With r²SCAN+rVV10, we obtain for CsTl2TeSe (P21/m) a nearest neighbours (Tl–Se) of 2.79 Å, a nearest neighbours (Tl–Te) of 3.03 Å and a nearest neighbours (Cs–Se) of 3.64 Å. With r²SCAN, we obtain for Pd8Zn2Se (P4/mmm) a colour CIELAB (L*) of 83, a colour CIELAB (a*) of 0.00, a colour CIELAB (b*) of 3 and a colour CIELAB (C*) of 3.